DFT results

| formula | symmetry | case | experiment | functional | remark | result |
|---|---|---|---|---|---|---|
| ZnS | Cm | - | ZnS (β, F-43m): band gap = 3.54 eV (300 K) | DD-RSH-CAM | - | theoretical widest gap near the Fermi level 4.123 eV; theoretical gap between filled and empty levels 4.123 eV |
| monoclinic LiBeN | P21/c | - | - | MS0 | - | theoretical widest gap near the Fermi level 3.301 eV; theoretical gap between filled and empty levels 3.301 eV |
| monoclinic SrAg3Ga2 | C2/m | - | - | GGA-PBEsol | - | volume 20.7 Å³ per atom |
| trigonal Zr6RuTe2 | P31m | P_{Te} center, substituted fraction x = 1/6 | - | PBEsol+DMFT | - | largest lasting moment of a d shell in the paramagnet 0.054 μB; largest instantaneous moment of a d shell 1.515 μB |
| Pt8Cu | I4/mmm | - | - | GGA-PBEsol | - | density of states within about 0.4 eV of the Fermi level 1.311 states/eV per atom |
| tetragonal WCoPt2 | I4/mmm | - | - | BEEF-vdW | - | density of states within about 0.2 eV of the Fermi level 1.238 states/eV per atom; mean Fermi velocity 2.376 10⁵ m/s; spin polarisation near the Fermi level -47.61 %; largest spin moment on one atom 0.848 μB |
| rhombohedral Pd5Sn | R32 | Au_{Pd} center (next to 10 Pd and 2 Sn), substituted fraction x = 1/20 | - | r²SCAN+SOC | doubtful: it includes the strain energy of another functional's geometry | substitution energy 0.07 eV |
| orthorhombic ordered Mg0.5Cd0.5S0.5Te0.5 | I212121 | V_{Mg} (q = 0) center, 32 atoms per supercell | - | SCAN+rVV10 | doubtful | net spin moment of the cell 0.082 μB |
| (100)-oriented tetragonal CaBiO2I surface | I4mm | 9.9 Å slab | - | GGA-PBEsol | - | electron affinity 3.65 eV |
| tetragonal VNi5In | P4/mmm | Zn_{Ni} center (10-fold site), substituted fraction x = 1/20 | - | HSE | - | density of states within about 0.4 eV of the Fermi level 0.499 states/eV per atom |
| trigonal AgTlSnF6 | P312 | Li_{i} (q = 0) center, 27 atoms per supercell | - | LMBJ | - | theoretical widest gap near the Fermi level 2.331 eV; theoretical gap between filled and empty levels 2.225 eV |
| Ti4VGe3 | I4/mcm | (101) surface, 8.8 Å film | - | r²SCAN | - | work function 3.84 eV |
| orthorhombic CuSiO3 | Pmma | vanadium at the copper position, 12.5% V doping | - | HLE17 | not the ground state; doubtful | net spin moment of the cell 0.056 μB; largest spin moment on one atom 1.926 μB |
| rhombohedral Li7TaO6 | R3 | Co_{Li} center (site 1 of 3), substituted fraction x = 1/14 | - | HISS | doubtful | theoretical widest gap near the Fermi level 3.438 eV |
| MnAgZn | P4/nmm | (110) surface, 7.9 Å film | - | DFT-LDA | doubtful: it includes the strain energy of another functional's geometry | surface energy 1.88 J/m² |
| (010)-oriented orthorhombic TaW2Mo surface | Immm | 6.7 Å slab | - | r²SCAN | - | mean distance to the nearest neighbour 2.709 Å; distance between the film's outermost nuclei 4.499 Å; shortest distance between two atoms 2.676 Å |
| RhPtGe2 | Pmn21 | (010) surface, 5.5 Å film | - | r²SCAN+SOC | doubtful: it includes the strain energy of another functional's geometry | surface energy 1.91 J/m² |
| orthorhombic TaMo4N5 | Amm2 | V_{Mo} (q = 0) center (site 4 of 4), 50 atoms per supercell | - | r²SCAN | - | density of states within about 0.4 eV of the Fermi level 0.429 states/eV per atom |
| monoclinic Ac2CoSnO6 | C2/m | V_{Ac} (q = 0) center, 30-atom simulation cell, with respect to the elemental phases | - | GGA-PBEsol | not the ground state | defect formation energy 7.59 eV |
| rhombohedral La6Ir2PtNi | R3 | Cu_{Pt} center, substituted fraction x = 1/4 | - | GGA-PBEsol | - | substitution energy 2.07 eV |
| (110)-oriented LiVSi2O6 clinopyroxene surface | C2/c | 12.5 Å slab | - | r²SCAN+D3(BJ) | - | ionization potential 4.85 eV |
| triclinic Co2Sn13 | P-1 | Pb_{Sn} center (site 1 of 7), substituted fraction x = 1/26 | - | HSE | - | density of states within about 0.4 eV of the Fermi level 0.328 states/eV per atom |
| TiVCoAl | - | slab cut parallel to the (110) plane, ca. 8 Å thick | - | BEEF-vdW | - | work function 4.54 eV |
| (110)-oriented cubic LiMgPtSb surface | F-43m | 6.9 Å slab | - | rMS-RPBEl | doubtful: it includes the strain energy of another functional's geometry | surface energy 0.56 J/m² |
| Hf3ZrO | Pm-3m | - | - | DFT-LDA | - | density of states within about 0.4 eV of the Fermi level 0.739 states/eV per atom |
| (110)-oriented monoclinic CoCu2Al4 surface | C2/m | 7.9 Å slab | - | HSE | - | density of states within about 0.2 eV of the Fermi level 0.298 states/eV per atom |
| Mg3Zn18S9P2Te10 | P1 | middle pair | - | GGA-PBEsol | doubtful: the k-mesh, or the interpolation on it, may be too coarse | interaction energy of the pair (negative for attraction) 0.053 eV |
| cubic V6CoPd | Pm-3 | v_{Pd} (q = 0) center, 32-atom simulation cell, with respect to the elemental phases | - | BLYP | doubtful: it includes the strain energy of another functional's geometry | defect formation energy 2.42 eV |
| rhombohedral SrMg9Y2 | R-3m | V_{Sr} (q = 0) center, 48-atom simulation cell, with respect to the elemental phases | - | HSE | doubtful: it includes the strain energy of another functional's geometry | defect formation energy 2.24 eV |
| CaGeO3 perovskite | Pnma | Ga substituting for Ge, 1 in 8 | - | r²SCAN+D3(BJ) | - | substitution energy 1.36 eV |
| B8 BaO | - | Br_{O} center, 6.25% Br doping | undoped BaO (cubic, Fm-3m): band gap = 3.8 eV (300 K) | HSE | - | theoretical widest gap near the Fermi level 3.713 eV; theoretical gap between filled and empty levels 0.000 eV |
| (010)-oriented monoclinic Ba3Pd2Cu2 surface | C2/m | 4.4 Å slab | - | r²SCAN | - | mean distance to the nearest neighbour 2.736 Å; distance between the film's outermost nuclei 3.294 Å; shortest distance between two atoms 2.362 Å |